Simulation summary

Calculations on an O atom (bonded to 3 In; to 4 In without the defect; 3.48 Å from the defect) at an O vacancy holding one H (charge -1; as H on metal; the missing O was bonded to 2 In and 1 Zn; nearest metals In at 1.4 Å, In at 2.0 Å, Zn at 3.1 Å, Zn at 3.2 Å and In at 3.7 Å) in amorphous InZnO_x (In/Zn = 2/1) with HSE06 on r²SCAN geometries (remark: such values missed their lab check; a learned potential made the glass; metals trap two of the electrons, and in HSE06 such forms are almost never as stable as charge +1; includes a lasting rearrangement of the glass) yield a ¹⁷O C_Q of 5.52 MHz. With HSE06, we obtain for Fe_Ga-V_Ga in GaN (energetically preferred configuration in each charge state) (remark: the spin is unsure; not checked against measurements) a relaxation volume in charge state -1 with the Fermi level at the valence band maximum of 3.6 Å3, a relaxation volume in charge state -1 with the Fermi level at the conduction band minimum of -2.5 Å3, a sensitivity of the defect formation energy to biaxial tensile strain in the (001) plane, charge state -1, electron chemical potential at the VBM of -40 meV/%, a strain derivative of the defect formation energy for uniaxial stress along [100] (tensile strain positive), charge state -1, E_F at the VBM, minimum over defect orientations of -18 meV/% and a max ∂E_form/∂ε for [100] uniaxial stress, tension positive, maximum taken over orientations, charge state q = -1, ε_F = VBM of -9 meV/%.